* Fm-3m HfO<sub>2</sub>(110) covered by P4mm BaTiO<sub>3</sub>(110): r²SCAN+rVV10 with HSE06 band edges valence band offset (BaTiO<sub>3</sub> relative to HfO<sub>2</sub>) -0.305 eV, conduction band offset (BaTiO<sub>3</sub> relative to HfO<sub>2</sub>) -2.45 eV